compound	space group	system	theory	remark	result
non-crystalline In–Ga–Zn oxide with [In]:[Ga]:[Zn] = 10:1:1	-	O atom (bonded to 2 In and 2 Zn; 3.56 Å from the defect) at an O vacancy holding two H (charge +2; as one H on metal and a hydroxyl; the missing O was bonded to 3 In and 1 Zn; nearest metals In at 1.9 Å, In at 2.3 Å, Zn at 2.6 Å, In at 2.8 Å and In at 3.4 Å)	r²SCAN	such values missed their lab check; a learned potential made the glass	¹⁷O quadrupole coupling constant (C_Q) 2.13 MHz; electric field gradient asymmetry parameter 0.32
the reaction H2* → 2 H* on Ir(111) precovered with 15.5 Zn per nm²	-	1.03 nm² cell	r2SCAN+rVV10//rev-vdW-DF2	the same calculation in rev-vdW-DF2 missed its lab check on clean surfaces' barriers; only an estimate, as no saddle converged	ETS − EIS, with the adsorbed reactant as initial state 1.34 eV; activation energy of the reverse reaction from the separately adsorbed products 0.74 eV; transition-state energy referenced to the vapour-phase reactant 1.31 eV
an O vacancy near the interface of Al2O3 on GaN(0001)	-	3.2 Å into the amorphous Al2O3 from interface 2, the N face, (000-1), of GaN against Al2O3, at a site bonded to 3 Al, Fermi level at the VBM of GaN, against O2 molecules	r²SCAN	one site in one model; includes a wider rearrangement of the stack; not converged with the cell's size; a lower structure may be missing; not checked against measurements	E_f (q = +2) 2.08 eV
clean ruthenium (0001) surface	-	reaction Hf(OtBu)4 → Hf(OtBu)3* + OtBu* (Hf(OtBu)4 = tetrakis(tert-butoxo)hafnium), surface cell area 1.57 nm²	rev-vdW-DF2//r2SCAN+rVV10	r2SCAN+rVV10 missed its lab check on barriers; a lower path may exist; crowded by its periodic images; the saddle may be that of another motion	activation barrier relative to the adsorbed state 0.44 eV; apparent barrier (transition state vs. separated reactants) -1.66 eV
TiI₃/C49-TiSi₂(021) (Si-terminated, a < c < b)	-	-	detailed balance with unit sticking on RPBE//rev-vdW-DF2	the same calculation in rev-vdW-DF2 missed its lab check on binding energies	log10 of the desorption rate constant in s⁻¹ at 200 °C 4.9; log10 of the desorption rate constant in s⁻¹ at 300 °C 7.2; log10 of the desorption rate constant in s⁻¹ at 400 °C 8.8
the aqueous cleavage of the Si-Si bond of SiH(OH)-SiH2 in the ring SiH(OH)(SiH2)3 (a cluster model of amorphous silicon) by HF2⁻	-	3 further explicit waters, etchant at 1 mol/L, associative path	LC-ωPBE-D3(BJ)/SMD//B3LYP-D4	this method missed its lab check	relative Gibbs energy of the post-reaction complex (25 °C, separated reactants as zero) -134.8 kJ mol⁻¹
non-crystalline In–Ga–Zn oxide with [In]:[Ga]:[Zn] = 5:1:6	-	H atom (of a hydroxyl; nearest O at 0.999 and 1.54 Å; its O has Zn at 2.05 Å (which has 4 O), Zn at 2.06 Å (5 O), In at 2.18 Å (6 O)) at interstitial H (charge -1; as a hydroxyl; nearest metals Zn at 2.4 Å, Zn at 2.5 Å, Zn at 2.5 Å, Ga at 2.7 Å and In at 2.8 Å)	LAK on r2SCAN geometries	such values missed their lab check, which had only other elements; a learned potential made the glass; it may ionize in a larger cell; metals trap two of the electrons, and in HSE06 such forms are almost never as stable as charge +1; includes a lasting rearrangement of the glass	²H quadrupole coupling constant C_Q 0.188 MHz; electric field gradient asymmetry parameter 0.06
the gas-phase reaction AlH2(nPr) → AlH2 + nPr	-	-	a collision-limit estimate on PBE0-D3(BJ)	not checked against measurements	log10 of an upper bound on the high-pressure rate constant in s⁻¹ at 200 °C -15.4; log10 of an upper bound on the high-pressure rate constant in s⁻¹ at 300 °C -9.5; log10 of an upper bound on the high-pressure rate constant in s⁻¹ at 400 °C -5.3
Al₃Sc	Pm3̄m	hydrogen atoms inserted at random interstitial positions, 5.8 for every 100 sites of the host lattice, starting from the site picked by a density functional theory search	GGA-PBEsol	the interstitials may not be on their most stable site	volumetric mass density 3.07 g/cm³; relative volume difference from the pristine crystal with the same number of sites (uncertain by 0.5 percentage points or more) 0.7 %
Cu(111) (one adatom)	-	reaction Cu* + 2 HCl(g) + N2H4(g) → CuCl2(N2H4)(g) + H2(g) at the added Cu atom (originally bonded to 3 Cu), 1.37 nm² supercell	r2SCAN+rVV10	not checked against measurements	overall energy of reaction per atom etched -0.99 eV
extra Zn atom in fluorosilicate glass (SiOF) with 7% F	-	energetically preferred site of each cell, arithmetic mean over cells	DD-PBE0 on r2SCAN geometries	not checked against measurements; the glass is a bond-switching model	trap level Et − Ev (+/2+) 5.35 eV; trap level Et − Ev (0/+) 5.43 eV
a free-standing (001) film of 6 cation layers cut from polar orthorhombic (Pca21) ZrO2	-	polar axis c, with 2 H2O taken up on each face per 27 Å² cell, faces named by its polarization as cut	r2SCAN+rVV10	not checked against measurements; the film left that phase as it relaxed, and what it became depends on the search; sensitive to the arrangement of H	E_vac(P+ face) − E_vac(P− face) -0.34 eV
gas-phase reaction Si(NMe2)3(NEt2) → SiH(NMe2)3 + EtN=CHMe	-	-	transition-state theory on ωB97M(2)//PBE0-D3(BJ)	not checked against measurements	log10(k∞/s⁻¹) at 200 °C -21.9; log10(k∞/s⁻¹) at 300 °C -15.8; log10(k∞/s⁻¹) at 400 °C -11.5
5-atom iridium nucleus on the surface of monolayer MoS₂	-	prior to any reaction with the substrate	r2SCAN+rVV10	this method missed its lab check; the flat form isn't level	energy of the heaped or upright form less the flat-lying form -1.27 eV
MoBr₂* dissociation into MoBr* and Br* on the Si-terminated (112) surface of tetragonal MoSi₂ with 12.1 preadsorbed O atoms per nm²	-	supercell area of 1.24 nm²	RPBE//rev-vdW-DF2	the layer has a lower arrangement that the search missed; the saddle has no imaginary mode on a rigid slab; the surface itself rearranges; may include a further rebuilding of the surface	transition-state destabilisation relative to the clean surface, both energies referenced to the gas (positive = less stable) 2.82 eV
loss of I from Al(CH₃CH(CH₂)CH₃)3I* to form Al(CH₃CH(CH₂)CH₃)3* + I* on the Al-terminated (110) facet of γ-phase TiAl	-	-	RPBE//rev-vdW-DF2	this method puts whole depositions too far uphill	reaction energy with each species adsorbed separately 0.31 eV
aqueous conversion of [Fe(C2H3O2)(H2O)5]²⁺ (octahedral, sextet, ligand bound by 1 carboxyl O) to [Fe(C2H4O2)(OH)(H2O)4]²⁺ (octahedral, sextet, ligand bound by 1 carboxyl O, protonated at carboxyl O)	-	balanced by liquid water; ligand, in any protonation state: acetate	PBE0-D3(BJ)/SMD//B3LYP-D4 with no outer waters	not checked against measurements	Gibbs energy change under standard-state conditions at 25 °C 1.0 kJ mol⁻¹
reaction iPr-dad* → 2 CH3CH(CH3)NCH* on Ni/Si-terminated NiSi(111)	-	iPr-dad: 1,4-diisopropyl-1,4-diazabutadiene	RPBE//rev-vdW-DF2	the surface itself rearranges; the barrier may be too low, as DFT didn't follow the whole path	ETS − EIS, with the adsorbed reactant as initial state 0.52 eV
single W adatom at a close-packed step of Mo(110)	-	-	GGA-PBEsol	-	energy change for attachment to the step from the lower terrace, relative to the terrace site -0.735 eV
cubic In₂O₃	-	Mg_In–Va_O center, charge +2, spin 1/2, on the In site with 6 O at a mean 2.19 Å, about C1 symmetry, nucleus: Mg with 5 O at 1.99 to 2.10 Å, part of the defect, 2.03 Å from the atom with the most spin	r2SCAN on HSE06 geometries	-	²⁵Mg quadrupolar coupling constant CQ 11.9 MHz; N↑ − N↓ in the atom's Voronoi cell -0.008 electrons
the gas-phase dissociative electron attachment e⁻ + HfMe(NMe2)2 → Hf(NMe2)2⁻ + CH3	-	-	r2SCAN-D4//ωB97X-D3(BJ)	not checked against measurements	thermochemical threshold Eth(0 K) 2.93 eV
Si(100)-(2×1), with one Cl on each dimer atom	-	Br atom (in Br3Hf; bonded to Hf; one of 3 alike) of reacted HfBr4 (split into Br3ClHf (with Cl from the slab, with no bond to the surface) and Br (on Si)), coverage 0.85 per nm²	HSE06 ΔSCF on r2SCAN+rVV10 geometries	its lab check passed, but had no case like this; other products may be lower	bromine 3d5/2 ionisation energy referred to the adsorbate-free surface's vacuum level after calibration against a single measured line 75.33 eV
LuRu	Pm3̄m	-	LAK	not checked against measurements	ρ₀ × λ, isotropic constant electron mean free path 7.31 ×10⁻¹⁶ Ω m²
gas-phase ion-pair formation e⁻ + GaMe2(NHtBu) → GaMe(NHtBu)⁺ + CH3⁻ + e⁻	-	-	ωB97M-V//ωB97X-D3(BJ)	not checked against measurements	thermochemical threshold Eth(0 K) 9.02 eV